We ran SevenNet-l3i5 (machine-learned potential) on LiBeIrCu [F-43m, #216] and found that its bulk modulus is 193 GPa.